## carbon-doped oxide (SiCOH) with one CH3 per Si (amorphous Si$_{22}$C$_{22}$O$_{33}$H$_{66}$ model), reaction Si-CH3 + HBr → Si-Br + CH4 of one molecule with one Si-CH3 bond, single typical bond, r = 1.84 Å, target Si (O 1.63, O 1.63, O 1.63, C 1.84 Å), departing C (3 H, 1 Si, at 111°, 111°, 111° to the bond)
r2SCAN+rVV10 results
remark: not checked against measurements; the glass is a bond-switching model
energy of the molecule beside the bond before it reacts (relative to the free gas and the empty glass): -0.14 eV

## In$_{2}$O$_{3}$ (amorphous), reaction In-O + NH3 → In-NH2 + H-O of one molecule with one In-O bond, one reaction site selected for a low transition state, bond length 2.1 Å, 5 O on the attacked In, 4 In on the leaving O, angles to that bond at O of 109°, 122° and 123°
r2SCAN+rVV10 results
remark: not checked against measurements; a learned potential made the glass; other bonds change too; the search is unsure in glasses with a metal; includes a lasting rearrangement of the glass
energy of the molecule beside the bond before it reacts (relative to the free gas and the empty glass): 0.59 eV

## amorphous MgSiO3, reaction Mg-O + NH3 → Mg-NH2 + H-O of one molecule with one Mg-O bond, at one 1.91 Å bond picked for a low transition state, with the attacked Mg bonded to 5 O, and the leaving O to 1 Si and 2 Mg at angles of 88° and 170° to the bond
rev-vdW-DF2 on r2SCAN+rVV10 geometries results
remark: not checked against measurements; a learned potential made the glass; other bonds change too; the search is unsure in glasses with a metal
energy of the molecule beside the bond before it reacts (relative to the free gas and the empty glass): -1.13 eV

## non-crystalline SiCN hydrogenated to 21 at.% H (cell formula Si$_{46}$N$_{32}$C$_{26}$H$_{28}$), reaction Si-H + HBr → Si-Br + H2 of one molecule with one Si-H bond, Si–H 1.49 Å, one bond taken as typical, target Si bearing 1 H, 1 N and 2 C, outgoing H linked to 1 Si
PBE0-D3(BJ) on r2SCAN+rVV10 geometries results
remark: not checked against measurements; the glass is a bond-switching model; this glass's gap and easiest reactions may be those of defects
energy of the molecule beside the bond before it reacts (relative to the free gas and the empty glass): 1.09 eV

## Ta$_{2}$O$_{5}$ (amorphous), reaction Ta-O + HCl → Ta-Cl + H-O of one molecule with one Ta-O bond, one bond chosen for a low-lying TS, d(Ta–O) = 2.01 Å, ∠Ta–O–Ta = 100° and 141° from this bond, 5 O on the attacked Ta, 3 Ta on the leaving O
rev-vdW-DF2 on r2SCAN+rVV10 geometries results
remark: not checked against measurements; a learned potential made the glass; the search is unsure in glasses with a metal
energy of the molecule beside the bond before it reacts (relative to the free gas and the empty glass): 0.14 eV

## HfSiO$_{4}$ (amorphous), reaction Si-O + HCl → Si-Cl + H-O of one molecule with one Si-O bond, one representative site: d(Si–O) = 1.65 Å, attacked Si neighbors 4 O, leaving O neighbors 1 Si + 2 Hf, ∠Si–O–X = 125°, 137° from this bond
rev-vdW-DF2 on r2SCAN+rVV10 geometries results
remark: not checked against measurements; a learned potential made the glass; the search is unsure in glasses with a metal
energy of the molecule beside the bond before it reacts (relative to the free gas and the empty glass): 1.16 eV

## Al$_{2}$SiO$_{5}$ (amorphous), reaction Si-O + H2 → Si-H + H-O of one molecule with one Si-O bond, one representative site: d(Si–O) = 1.64 Å, attacked Si neighbors 4 O, leaving O neighbors 1 Si + 2 Al, ∠Si–O–X = 128°, 132° from this bond
PBE0-D3(BJ) on r2SCAN+rVV10 geometries results
remark: not checked against measurements; a learned potential made the glass; the search is unsure in glasses with a metal
energy of the molecule beside the bond before it reacts (relative to the free gas and the empty glass): 0.05 eV

## La$_{2}$O$_{3}$ (amorphous), reaction La-O + H2O → La-OH + H-O of one molecule with one La-O bond, one reaction site selected for a low transition state, bond length 2.45 Å, 6 O on the attacked La, 4 La on the leaving O, angles to that bond at O of 91°, 102° and 152°
r2SCAN+rVV10 results
remark: not checked against measurements; a learned potential made the glass; other bonds change too; the search is unsure in glasses with a metal
energy of the molecule beside the bond before it reacts (relative to the free gas and the empty glass): -1.50 eV

## H-free amorphous silicon oxycarbide with 9 at.% C (Si$_{42}$C$_{10}$O$_{64}$ model), reaction Si-O + H2S → Si-SH + H-O of one molecule with one Si-O bond, local geometry of one site picked for low-energy transition and final states: 1.67 Å bond from the attacked Si (4 O ligands) to the leaving O (bound to 2 Si, 133° apart)
rev-vdW-DF2 on r2SCAN+rVV10 geometries results
remark: not checked against measurements; the glass is a bond-switching model
energy of the molecule beside the bond before it reacts (relative to the free gas and the empty glass): -0.46 eV

## amorphous TiSi2O6, reaction Si-O + H2O → Si-OH + H-O of one molecule with one Si-O bond, at one 1.61 Å bond picked for a low transition state, with the attacked Si bonded to 4 O, and the leaving O to 1 Si and 2 Ti at angles of 111° and 138° to the bond
r2SCAN+rVV10 results
remark: not checked against measurements; a learned potential made the glass; other bonds change too; the search is unsure in glasses with a metal; counted from a lower form of the glass
energy of the molecule beside the bond before it reacts (relative to the free gas and the empty glass): -1.14 eV

## Zr$_{2}$Al$_{2}$O$_{7}$ (amorphous), reaction Zr-O + H2 → Zr-H + H-O of one molecule with one Zr-O bond, for a single typical 2.21 Å bond, target Zr 7-fold coordinated by O, leaving O attached to 2 Al and 1 Zr at 97° and 139° to the bond
PBE0-D3(BJ) on r2SCAN+rVV10 geometries results
remark: not checked against measurements; a learned potential made the glass; the search is unsure in glasses with a metal
energy of the molecule beside the bond before it reacts (relative to the free gas and the empty glass): 0.94 eV

## GeSe$_{2}$ (amorphous), reaction Ge-Se + NH3 → Ge-NH2 + H-Se of one molecule with one Ge-Se bond, one representative site, d(Ge–Se) = 2.4 Å, ∠Ge–Se–Ge = 101°, attacked Ge bound to 4 Se, leaving Se to 2 Ge
PBE0-D3(BJ) on r2SCAN+rVV10 geometries results
remark: not checked against measurements; a learned potential made the glass
energy of the molecule beside the bond before it reacts (relative to the free gas and the empty glass): 0.44 eV

## As$_{2}$Se$_{3}$ (amorphous), reaction As-As + HF → As-F + H-As of one molecule with one As-As bond, scissile homonuclear As–As bond of 2.57 Å, picked for low TS energy, attacked As bound to 2 Se and 1 As, leaving As bound to 2 Se and 1 As at angles of 93° and 104° to the bond
r2SCAN on r2SCAN+rVV10 geometries results
remark: not checked against measurements; a learned potential made the glass
energy of the molecule beside the bond before it reacts (relative to the free gas and the empty glass): -0.20 eV

## a-SiOₓ (x = 1.75, Si$_{40}$O$_{70}$ model), reaction Si-Si + HBr → Si-Br + H-Si of one molecule with one Si-Si bond, attack at Si bearing 3 O and 1 Si, leaving Si bearing 3 O and 1 Si at 104°, 114° and 115° to the reacting bond, one 2.32 Å bond chosen for low transition-state energy
PBE0-D3(BJ) on r2SCAN+rVV10 geometries results
remark: not checked against measurements; the glass is a bond-switching model
energy of the molecule beside the bond before it reacts (relative to the free gas and the empty glass): -0.43 eV

## Hf$_{2}$Si$_{2}$O$_{5}$N$_{2}$ (amorphous), reaction Si-N + HCl → Si-Cl + H-N of one molecule with one Si-N bond, one representative scissile bond of 1.72 Å making angles of 109° and 128° at N, first shells: 2 O and 2 N around the attacked Si, 3 Si around the leaving N
rev-vdW-DF2 on r2SCAN+rVV10 geometries results
remark: not checked against measurements; a learned potential made the glass; other bonds change too; the search is unsure in glasses with a metal
energy of the molecule beside the bond before it reacts (relative to the free gas and the empty glass): 1.93 eV

## GeS$_{2}$ (amorphous), reaction Ge-S + HCl → Ge-Cl + H-S of one molecule with one Ge-S bond, one scissile bond of 2.34 Å selected for a low-lying transition state, with 2 S around the target Ge and 2 Ge around the leaving S, whose other bond is at 83° to it
r2SCAN on r2SCAN+rVV10 geometries results
remark: not checked against measurements; a learned potential made the glass
energy of the molecule beside the bond before it reacts (relative to the free gas and the empty glass): 0.19 eV

## amorphous organosilica (SiCOH) with a quarter of its siloxane linkages replaced by Si-CH$_{2}$-Si (represented by Si$_{32}$C$_{16}$O$_{48}$H$_{32}$), reaction Si-C + H2S → Si-SH + H-C of one molecule with one Si-C bond, for one 1.87 Å Si–C bond selected for low transition-state energy, attacked Si coordinated by 2 O and 2 C, leaving C by 2 H and 2 Si, at 109°, 110° and 111° to the breaking bond
r2SCAN on r2SCAN+rVV10 geometries results
remark: not checked against measurements; the glass is a bond-switching model
energy of the molecule beside the bond before it reacts (relative to the free gas and the empty glass): -0.30 eV

## B- and P-doped silica glass with B:P:Si = 3:2:14 (simulated as Si$_{28}$B$_{6}$P$_{4}$O$_{75}$), reaction B-O + H2S → B-SH + H-O of one molecule with one B-O bond, one typical site, d(B–O) = 1.36 Å, ∠B–O–Si = 137°, attacked B coordination 3 O, leaving O coordination 1 B + 1 Si
PBE0-D3(BJ) on r2SCAN+rVV10 geometries results
remark: not checked against measurements; the glass is a bond-switching model
energy of the molecule beside the bond before it reacts (relative to the free gas and the empty glass): 0.05 eV

## Zn$_{2}$SiO$_{4}$ (amorphous), reaction Si-O + NH3 → Si-NH2 + H-O of one molecule with one Si-O bond, one scissile bond (1.6 Å, chosen for a low TS), attacked Si center bound to 4 O, leaving-group O to 1 Si and 1 Zn at 109° to the scissile bond
r2SCAN on r2SCAN+rVV10 geometries results
remark: not checked against measurements; a learned potential made the glass; other bonds change too; the search is unsure in glasses with a metal; includes a lasting rearrangement of the glass
energy of the molecule beside the bond before it reacts (relative to the free gas and the empty glass): -0.54 eV

## amorphous porous organosilicate (SiCOH) with a 2:3 molar ratio of methyl groups to silicon (Si$_{27}$C$_{18}$O$_{45}$H$_{54}$ structural model), reaction Si-O + H2S → Si-SH + H-O of one molecule with one Si-O bond, one bond chosen for a low TS, 1.63 Å long, coordination 3 O + 1 C at the attacked Si and 2 Si at the leaving O, angle at that O 144°
r2SCAN on r2SCAN+rVV10 geometries results
remark: not checked against measurements; the glass is a bond-switching model
energy of the molecule beside the bond before it reacts (relative to the free gas and the empty glass): -0.01 eV

## phosphosilicate glass with one P to eight Si (modelled as Si32P4O74), reaction P-O + CH3OH → P-OCH3 + H-O of one molecule with one P-O bond, at one 1.59 Å bond picked for a low product, with the attacked P bonded to 4 O, and the leaving O to 2 P at an angle of 132° to the bond
PBE0-D3(BJ) on r2SCAN+rVV10 geometries results
remark: not checked against measurements; the glass is a bond-switching model
energy of the molecule beside the bond before it reacts (relative to the free gas and the empty glass): -0.03 eV

## Si-rich a-SiN:H with 13 at.% H (Si$_{52}$N$_{56}$H$_{16}$ model), reaction Si-Si + H2 → Si-H + H-Si of one molecule with one Si-Si bond, attack at Si bearing 2 N and 2 Si, leaving Si bearing 1 N and 3 Si at 109°, 112° and 126° to the reacting bond, one 2.6 Å bond chosen for low transition-state energy
r2SCAN+rVV10 results
remark: not checked against measurements; the glass is a bond-switching model
energy of the molecule beside the bond before it reacts (relative to the free gas and the empty glass): -0.11 eV

## amorphous SnO2, reaction Sn-O + NH3 → Sn-NH2 + H-O of one molecule with one Sn-O bond, at one 2.01 Å bond picked for a low transition state, with the attacked Sn bonded to 6 O, and the leaving O to 3 Sn at angles of 132° and 138° to the bond
r2SCAN on r2SCAN+rVV10 geometries results
remark: not checked against measurements; a learned potential made the glass; other bonds change too; the search is unsure in glasses with a metal
energy of the molecule beside the bond before it reacts (relative to the free gas and the empty glass): -0.13 eV

## Al$_{3}$O$_{3}$N (amorphous), reaction Al-N + NH3 → Al-NH2 + H-N of one molecule with one Al-N bond, one typical bond, r(Al–N) = 1.91 Å, CN(attacked Al) = 1 O + 3 N, CN(leaving N) = 4 Al, θ at N = 87°, 113°, 114° relative to the bond
rev-vdW-DF2 on r2SCAN+rVV10 geometries results
remark: not checked against measurements; a learned potential made the glass; other bonds change too; the search is unsure in glasses with a metal
energy of the molecule beside the bond before it reacts (relative to the free gas and the empty glass): 2.00 eV

## GeSe (amorphous), reaction Ge-Ge + HCl → Ge-Cl + H-Ge of one molecule with one Ge-Ge bond, representative 2.5 Å Ge–Ge bond, attacked Ge with 3 Se + 1 Ge neighbours, leaving Ge with 4 Ge at 82°, 107°, 112° to the bond
PBE0-D3(BJ) on r2SCAN+rVV10 geometries results
remark: not checked against measurements; a learned potential made the glass
energy of the molecule beside the bond before it reacts (relative to the free gas and the empty glass): 0.48 eV

## La$_{2}$Si$_{2}$O$_{7}$ (amorphous), reaction Si-O + CH3OH → Si-OCH3 + H-O of one molecule with one Si-O bond, one representative site, d(Si–O) = 1.66 Å, ∠Si–O–Si = 118°, attacked Si bound to 4 O, leaving O to 2 Si
PBE0-D3(BJ) on r2SCAN+rVV10 geometries results
remark: not checked against measurements; a learned potential made the glass; other bonds change too; the search is unsure in glasses with a metal
energy of the molecule beside the bond before it reacts (relative to the free gas and the empty glass): 1.29 eV

## LaAlO$_{3}$ (amorphous), reaction La-O + H2 → La-H + H-O of one molecule with one La-O bond, one reaction site selected for a low transition state, bond length 2.4 Å, 7 O on the attacked La, 1 Al and 2 La on the leaving O, angles to that bond at O of 102° and 125°
r2SCAN on r2SCAN+rVV10 geometries results
remark: not checked against measurements; a learned potential made the glass; the search is unsure in glasses with a metal
energy of the molecule beside the bond before it reacts (relative to the free gas and the empty glass): 0.40 eV

## Ta$_{3}$N$_{5}$ (amorphous), reaction Ta-N + H2 → Ta-H + H-N of one molecule with one Ta-N bond, for a single typical 2.01 Å bond, target Ta 6-fold coordinated by N, leaving N 4-fold by Ta at 87°, 94° and 152° to the bond
PBE0-D3(BJ) on r2SCAN+rVV10 geometries results
remark: not checked against measurements; a learned potential made the glass; the search is unsure in glasses with a metal
energy of the molecule beside the bond before it reacts (relative to the free gas and the empty glass): 0.21 eV

## amorphous SiC:H with a hydrogen content of 42 at.% (simulation cell Si$_{40}$C$_{44}$H$_{60}$), reaction Si-H + H2S → Si-SH + H2 of one molecule with one Si-H bond, cleavage of one 1.5 Å bond chosen for a low-lying transition state, between an attacked Si bonded to 1 H and 3 C and a leaving H bonded to 1 Si
r2SCAN+rVV10 results
remark: not checked against measurements; the glass is a bond-switching model
energy of the molecule beside the bond before it reacts (relative to the free gas and the empty glass): -0.05 eV

## SrTiO$_{3}$ (amorphous), reaction Sr-O + H2 → Sr-H + H-O of one molecule with one Sr-O bond, one representative site: d(Sr–O) = 2.48 Å, attacked Sr neighbors 6 O, leaving O neighbors 1 Ti + 3 Sr, ∠Sr–O–X = 99°, 110°, 149° from this bond
PBE0-D3(BJ) on r2SCAN+rVV10 geometries results
remark: not checked against measurements; a learned potential made the glass; other bonds change too; the search is unsure in glasses with a metal
energy of the molecule beside the bond before it reacts (relative to the free gas and the empty glass): 0.48 eV

## Y$_{2}$Si$_{2}$O$_{7}$ (amorphous), reaction Si-O + NH3 → Si-NH2 + H-O of one molecule with one Si-O bond, at one 1.61 Å bond of the attacked SiO4 unit, selected for low transition-state energy, the leaving O bound to 1 Si and 2 Y at 120° and 130° from the bond
PBE0-D3(BJ) on r2SCAN+rVV10 geometries results
remark: not checked against measurements; a learned potential made the glass; other bonds change too; the search is unsure in glasses with a metal
energy of the molecule beside the bond before it reacts (relative to the free gas and the empty glass): -0.80 eV

## a-SiOₓ (x = 1.5, Si$_{44}$O$_{66}$ model), reaction Si-O + HCl → Si-Cl + H-O of one molecule with one Si-O bond, one representative site, d(Si–O) = 1.63 Å, ∠Si–O–Si = 156°, attacked Si bound to 4 O, leaving O to 2 Si
r2SCAN+rVV10 results
remark: not checked against measurements; the glass is a bond-switching model
energy of the molecule beside the bond before it reacts (relative to the free gas and the empty glass): -0.14 eV